DFT results

A surface Ti atom (bonded to 5 N, and to Cl of the adsorbate; 0.1 Å above the adsorbate-free surface's top heavy atom) beside the adsorbed product of the step HfCl4 → HfCl3* + Cl* on bare TiN(100) (coverage 0.86 per nm²) was studied in PBEsol ΔSCF on r2SCAN+rVV10 geometries (remark: its lab check passed, but had no case like this; the program warned about the relaxation's electronic state; its calibration, in a metal, may not carry over; the product may have lower forms), where its Fermi-referenced Ti 2p3/2 XPS binding energy calibrated to a single measured peak equals 455.19 eV.